Simulation summary

sublimation Zr2(C6H18N4Si)2(NMe2)4(s) → Zr2(C6H18N4Si)2(NMe2)4(g) (C6H18N4Si has SMILES CN(C)[Si]([N-2])(N(C)C)N(C)C), molecular solid crystallizing in C2/c, primitive cell containing 2 formula units | r²SCAN-D4//rev-vdW-DF2 (remark: the same calculation in rev-vdW-DF2 missed its lab check on differences between like compounds) | static-lattice sublimation energy: 153.4 kJ mol⁻¹ | heat of sublimation at 298 K: 151.0 kJ mol⁻¹ | static sublimation energy (D4 dispersion term only): 109.7 kJ mol⁻¹
perovskite CaTiO₃:Al,F (1 Al_Ti + 1 F_O per 8 f.u.), lowest-energy config. found, stress = 0, SG P1, pseudocubic a ≤ b ≤ c | r²SCAN+rVV10 (remark: not checked against measurements; includes local shifts around the defects) | average polar displacement of Ti along a: 0.005 Å | site-averaged Ti polar displacement δb: 0.001 Å | mean Ti polar displacement ⟨uc⟩: 0.047 Å
splitting of surface-bound CH₃NCH into surface-bound CH₃N and CH on the Si-terminated (210) face of HfSi (b shortest, a longest) | rev-vdW-DF2 (remark: this method missed its lab check) | forward activation barrier from the adsorbed reactant: 0.99 eV
the coincidence interface of Mo(110) with two sheets of graphene, matched at 16:22 surface cells, rotated by 6.2°, graphene strained by -0.1% and -2.6% | rev-vdW-DF2 (remark: the same calculation in r2SCAN missed its lab check; an idealized interface; a lower structure may exist) | thermodynamic work of adhesion: 0.89 J m⁻²
TiI₄ + Al(CH₃)₃ → Ti(CH₃)I₃ + Al(CH₃)₂I (gas-phase ligand exchange) | transition-state theory with Eckart tunneling on PBE0-D3(BJ)//ωB97X-D3(BJ) (remark: not checked against measurements; one step's saddle wasn't found in DFT; overstated, as the saddle lies below the reactants) | common logarithm of the high-pressure limiting rate coefficient in cm³ molecule⁻¹ s⁻¹ at 100 °C: -14.1 | common logarithm of the high-pressure limiting rate coefficient in cm³ molecule⁻¹ s⁻¹ at 200 °C: -14.2 | common logarithm of the high-pressure limiting rate coefficient in cm³ molecule⁻¹ s⁻¹ at 300 °C: -14.2 | common logarithm of the high-pressure limiting rate coefficient in cm³ molecule⁻¹ s⁻¹ at 400 °C: -14.1
a free-standing (111) film of 5 cation layers cut from non-polar orthorhombic (Pbcn) HfO2, indexed on a 4.9 × 5.7 × 5.2 Å cell, in-plane lattice relaxed, with areas as cut, bare | r²SCAN+rVV10 (remark: not checked against measurements; the film left that phase as it relaxed, and what it became depends on the search) | lower principal in-plane strain from the bulk's lattice (positive if tensile): -3.85 % | higher principal in-plane strain from the bulk's lattice (positive if tensile): 2.77 % | energy gained by relaxing the in-plane lattice: 127.1 meV per cation
an O vacancy in amorphous In-Ga-Zn oxide (In:Ga:Zn = 1:2:1), 171-atom sample no. 5 | HISS + transition-state theory with r²SCAN prefactors (remark: a learned potential made the glass; not checked against measurements; corrected for the glass's own relaxation) | Arrhenius Ea of defect diffusivity D, charge +2, 100–400 °C: 1.80 eV | lg(D0 / cm² s⁻¹), charge state +2, Arrhenius fit over 100–400 °C: -0.8
Pd(001)/P4mm-PbTiO₃(001)/Pd(001) junction in short circuit, 16 cation planes thick, ending in TiO2 below and PbO above, fcc Pd strained to fit the film, abrupt single-domain model | r²SCAN+rVV10 (remark: not checked against measurements; carriers spilled into the film in r2SCAN+rVV10, so barriers and fields reflect a pinned band edge, not the interface) | difference in average electron barrier height of the two interfaces (polarization up minus down): 0.20 eV | VTE at which both polarities are equally favorable in energy (first-order estimate): 0.69 V
Si(110) with adsorbed H covering the rest of the surface, band of the Si-H stretch of SiH bonded to Si (one mode per cell) at the reacting site after the step SiH3* → SiH* + H2(g) (at two bonded surface atoms (Si-SiH3 and Si-H)), cell area 1.3 nm² | DFT-PBEsol (remark: not checked against measurements; the product may have lower forms; rough, from few k-points) | IR intensity per cell summed over both in-plane directions: 250 km/mol
4H polytype of SiC (P6₃mc) with gallium substituted for 2.78% of its silicon atoms (1.3×10²¹ dopants per cm³), neutral dopant in a periodic supercell, hexagonal site with 4 C neighbors, undoped r2SCAN lattice parameters, 3m site symmetry, without SOC | DFT-r2SCAN (remark: not checked against measurements; another form is close in energy, and other methods may prefer it) | hole–dopant scattering potential (rms matrix element × cell volume) for states 0.79 Å⁻¹ apart and 0.27 eV from the band edge: 91 eV Å³
initially clean W(110) surface with O at a coverage of 4.7 × 10¹⁴ cm⁻², recoil ejection of O from the surface, O bonded to 3 W atoms of the slab and 0.01 Å lower than the highest atom, initial velocity along the outward normal, 0.85 nm² supercell, T = 0 K | r²SCAN molecular dynamics (remark: not checked against measurements) | residual outward Ek of escaped O (est., E_recoil = 7.779 eV): 0.22 eV | residual outward Ek of escaped O (est., E_recoil = 10.72 eV): 3.20 eV
adsorption structure of B₂H₆ on dehydrated a-SiO₂ bearing 1.4 free OH nm⁻² and strained, surface-exposed silicon atoms, coverage 0.69 × 10¹⁴ cm⁻², molecular state | ωB97M-V//r²SCAN+rVV10 (remark: the same calculation in r2SCAN+rVV10 missed its lab check; one small patch, and a learned potential made the glass; the surface is metastable, as it has a lower form) | energy of adsorption, negative when adsorption is favorable: -0.41 eV
gaseous Zn(NHtBu)⁺, singlet, cation of: (tert-butylamido)zinc | ωB97X-D3(BJ) (remark: the ion is at best metastable) | ZPE: 3.746 eV
gaseous BiF3, name: bismuth trifluoride | ωB97M-V//ωB97X-D3(BJ) (remark: not checked against measurements) | IP_vert: 12.65 eV | first adiabatic ionization energy: 12.48 eV | vertical electron affinity (VEA): 0.70 eV | electron affinity (adiabatic): 1.56 eV | vertical detachment energy of the anion: 3.42 eV
free-standing 2H-MoS₂ monolayer with Ir at the Mo site | rev-vdW-DF2 (remark: not checked against measurements) | E_f (q = 0, fcc Ir and bcc Mo references): 4.26 eV
the gas-phase dissociative ionization e⁻ + POBr → PO⁺ + Br + 2 e⁻ | CCSD(T)//ωB97X-D3(BJ) (remark: not checked against measurements) | Eth (thermochemical, 0 K): 11.36 eV
uncovered (111) face of copper, F atom (bonded to Mo; F-Mo 1.83 Å; one of 2 alike) of intact adsorbed MoF6, coverage = 1.14/nm2 | r²SCAN+rVV10 | z − z(top heavy atom of the adsorbate-free surface): 4.2 Å
β-Si₃N₄(0001) with 6.0 OH/nm² and 6.0 NH/nm², band of the bend of OH bonded to Si (mixed with the bend of NH bonded to two Si; motion of the slab's own bonds; 9 modes per cell), cell area 1.5 nm² | DFT-PBEsol (remark: not checked against measurements; rough, from few k-points) | IR intensity per cell summed over both in-plane directions: 530 km/mol
Mg-Si co-doped wurtzite AlN with 16.7% Mg and 16.7% Si on the cation sites, (0001) film, 0% epitaxial strain, one Al₃₂Mg₈Si₈N₄₈ SQS supercell | r²SCAN+rVV10 (remark: not checked against measurements) | static relative permittivity εr normal to c at constant strain: 8.08 | static dielectric constant parallel to c at constant strain, ε∥^S: 9.37
reaction Al(dmap)I* → Al(dmap)* + I* on Al-terminated θ-CuAl2(001), dmap: 1-dimethylamino-2-propoxide | rev-vdW-DF2 (remark: this method puts whole depositions too far uphill) | reaction energy at infinite separation of the adsorbed species: 0.30 eV
P-4m2 Si₃Ge doped with 1.5×10²¹ cm⁻³ Al (4.17% of the Si sites), ordered alloy, periodic array of neutral dopants, site beside 2 Si and 2 Ge, at the undoped r2SCAN lattice, site symmetry mm2 | DFT-r2SCAN (remark: not checked against measurements; another form is close in energy, and other methods may prefer it) | mean bond distance between the aluminum atom and its first neighbours: 2.432 Å | shortest Al nearest-neighbor distance: 2.425 Å | maximum nearest-neighbour distance of Al: 2.439 Å | off-centre displacement of aluminum: 0.01 Å | avg. NN bond length of the replaced host atom (undoped): 2.379 Å | average linear lattice strain if the cell were allowed to relax: 0.246 %
InGaZnO₄ (amorphous, quench rate = 3 K/ps), Ga atom (bonded to 5 O at 1.91 to 1.98 Å), pristine, quenched model 4 | DFT-r2SCAN (remark: such values missed their lab check; a learned potential made the glass; the sign means little, as η is near 1) | gallium-71 quadrupolar coupling C_Q: 10.1 MHz | quadrupolar asymmetry: 0.91
CuCl(110), ligand transfer Cl* + Hacac → acac* + HCl, which hands acac to a top Cu atom (originally bonded to 3 Cl), 1.60 nm² cell | transition-state theory on rev-vdW-DF2//r²SCAN+rVV10 (remark: r2SCAN+rVV10 missed its lab check on barriers; a lower path may exist; the products lie above the transition state; the whole slab distorted, so it may not be the real surface) | lg(k/s⁻¹) at 150 °C, reactant already adsorbed: -1.5 | lg(k/s⁻¹) at 250 °C, reactant already adsorbed: 1.6 | lg(k/s⁻¹) at 350 °C, reactant already adsorbed: 3.6
gaseous InMe2(OH) | PBE0-D3(BJ) | shortest center-to-ligand In-C distance: 2.138 Å | longest indium-carbon distance from centre to ligand: 2.148 Å | coordination bond length In-O, central atom to ligand: 2.010 Å | IAO charge on the central In: 1.13 e | Bader charge of the central In atom: 1.39 e